First-principles data

Pd2Zn5, (100) film, about 13 Å thick, with Hg for the outermost Zn | hybrid DFT (HSE06) | workfunction 4.4 eV
NbPtGe(11$\bar{2}$0) (space group P$\bar{6}$m2), 6.5-Å-thick slab | MS-PBEl | workfunction 4.4 eV
TiHfNbC$_3$(110) (space group I4mm), 4.5-Å-thick slab | DFT (r2SCAN) (remark: doubtful) | workfunction 3.3 eV
tin sesquiselenide (space group P$\bar{3}$m1), freestanding sheet, number of layers: 2 | MS0 | workfunction 4.9 eV
FeCo$_5$(10$\bar{1}$0) (space group P$\bar{6}$2m), 11.1-Å-thick slab | hybrid DFT (HSE06) (remark: doubtful: the cells may be in different spin or electronic states, so their differences needn't come from the stated change) | workfunction 4.5 eV
Ti$_4$Mo(100) (space group P2$_1$/m), 8.9-Å-thick slab | DFT (r2SCAN) | workfunction 3.8 eV
Ti$_2$TaNb$_8$, (001) slab, thickness: approx. 12 Å, indexing: ordered cell, substitution: Zr for outermost Nb | hybrid DFT (HSE06) (remark: doubtful: this k-mesh is coarse for a metal) | workfunction 3.3 eV
MgLa$_2$Ga$_2$, (100) slab, thickness: approx. 8 Å, indexing: ordered cell, substitution: Si for outermost Ga | vdW-DF-cx | workfunction 2.7 eV
CaNi$_2$In$_2$(010) (space group C2/m), 11.9-Å-thick slab | DFT (r2SCAN) | workfunction 3.8 eV
CeIrSb(010) (space group Pnma), 4.5-Å-thick slab | DFT (PBEsol) | workfunction 3.0 eV
Au$_5$Sn$_4$(001) (space group I4/m), 4.1-Å-thick slab | hybrid DFT (HSE06) | workfunction 4.3 eV
HfNb2Ga2 (space group P4/mbm), (100) surface, 7.0 Å film | DFT (r2SCAN) | workfunction 4.0 eV
Ni$_3$Sn(100) (space group I4/mmm), 5.6-Å-thick slab | r2SCAN+rVV10 | workfunction 4.7 eV
Y$_6$MnSn$_2$, (10$\bar{1}$0) slab, thickness: approx. 14 Å, indexing: ordered cell, substitution: Ge for outermost Sn | HSE12 | workfunction 2.7 eV
TaMo$_5$(11$\bar{2}$0) (space group P$\bar{3}$m1), 4.5-Å-thick slab | r2SCAN+SOC | workfunction 4.5 eV
TiSTe (space group P2/m), freestanding sheet, number of layers: 4 | rMS-RPBEl | workfunction 4.9 eV
NiTa$_2$Se$_6$, P on the Se site (site 2 of 3) in a sheet, on 1 of 18 sublattice sites | DFT (r2SCAN) (remark: doubtful) | workfunction 5.5 eV
Ag2Cu3F8 (space group C2/m), (110) surface, 15.3 Å film | DFT (PBEsol) | workfunction 6.4 eV
Hf5Mn4Ru (space group P4/mmm), (110) surface, 4.4 Å film | hybrid DFT (HSE06) | workfunction 4.1 eV
Au$_4$Al(010) (space group Cmmm), 19.5-Å-thick slab | MS-B86bl | workfunction 4.9 eV
Li2BaMg2Si2 (space group R-3m), (10-10) surface, 6.5 Å film | hybrid DFT (HSE06) | workfunction 3.2 eV
SrMgZnGe$_2$(100) (space group I$\bar{4}$m2), 6.6-Å-thick slab | hybrid DFT (HSE06) | workfunction 3.8 eV
ReOF$_2$, neutral vacancy on the F sublattice (site 2 of 2) in a sheet, simulation box of 32 atoms | DFT (r2SCAN) (remark: doubtful) | workfunction 6.8 eV
BaMgZn$_2$Ga$_2$(11$\bar{2}$0) (space group P$\bar{3}$m1), 8.8-Å-thick slab | MS-PBEl | workfunction 3.3 eV
AgS$_2$(001) (space group Pa$\bar{3}$), 15.3-Å-thick slab | HISS+SOC (remark: doubtful) | workfunction 5.8 eV
Ca3Cu4Ga4 (space group I-43m), (100) surface, 11.2 Å film | DFT (r2SCAN) | workfunction 4.3 eV
LaSnSe(100) (space group P4/nmm), 16.7-Å-thick slab | r2SCAN+SOC | workfunction 3.7 eV
Ti3Ga (space group Pmmn), (001) surface, 10.2 Å film | DFT (PBEsol) | workfunction 4.0 eV
TaMo$_2$Si$_6$(001) (space group C2/m), 9.0-Å-thick slab | DFT (PBEsol) | workfunction 4.2 eV
YbAl$_2$Si$_2$(11$\bar{2}$0) (space group P$\bar{3}$m1), 12.4-Å-thick slab | DFT (r2SCAN) | workfunction 3.8 eV
HfZrAg (space group I4mm), (100) surface, 6.4 Å film | TM | workfunction 3.5 eV
Ni4Si (space group I4/m), (110) surface, 11.5 Å film | HSEsol | workfunction 4.6 eV